DFT results

orthorhombic SrGaSb (Pnma)
functional: r2SCAN+rVV10
calculated band gap with SOC: 0.00 eV

orthorhombic Hf27P16 (Immm)
functional: r2SCAN meta-GGA
calculated band gap with SOC: 0.00 eV

monoclinic TaNb2W (P2/m)
functional: r2SCAN meta-GGA
calculated band gap with SOC: 0.00 eV

tetragonal La5CTe4 (I4)
functional: r2SCAN+rVV10
calculated band gap with SOC: 0.00 eV

monoclinic ScZr2Te4 (C2/m)
functional: r2SCAN+rVV10
calculated band gap with SOC: 0.00 eV

tetragonal Y2NiIr3P4 (P-4m2)
functional: r2SCAN meta-GGA
calculated band gap with SOC: 0.00 eV

rhombohedral Pt3Cu2 (R-3m)
functional: r2SCAN meta-GGA
calculated band gap with SOC: 0.00 eV

Pd4GaBi (Pmna)
functional: r2SCAN meta-GGA
calculated band gap with SOC: 0.00 eV

orthorhombic MgAuGa (Pnma)
functional: r2SCAN meta-GGA
calculated band gap with SOC: 0.00 eV

Cs2PtAs (Amm2)
functional: r2SCAN+rVV10
calculated band gap with SOC: 0.00 eV

rhombohedral Rb12Au6O (R-3)
functional: r2SCAN meta-GGA
calculated band gap with SOC: 0.00 eV

hexagonal ScWB4 (P6/mmm)
functional: r2SCAN meta-GGA
calculated band gap with SOC: 0.00 eV